{"formula": "reaction Rh(acac)(cod)* → Rh(CH3C(O)CHC(CH2)O)(cod)* + H* on Rh(211) precovered with 11.2 B per nm²", "case": "1.78 nm² cell, acac: acetylacetonate, cod: 1,5-cyclooctadiene", "xc": "harmonic transition-state theory on RPBE//rev-vdW-DF2", "remark": "the surface itself rearranges; may be too fast, as any rise to the separated fragments isn't counted", "log10 of the reaction probability per collision from the gas (300 °C)": -13.3}
{"formula": "reaction HI* → H* + I* on Ru(0001) precovered with 1.9 (EtCp) per nm²", "case": "surface cell area 1.59 nm²", "xc": "harmonic transition-state theory on r2SCAN+rVV10//rev-vdW-DF2", "remark": "the same calculation in rev-vdW-DF2 missed its lab check on clean surfaces' barriers; any barrier to entering the layer is left out", "log10 of the reaction probability per collision from the gas (300 °C, if the layer doesn't block it)": 0.0}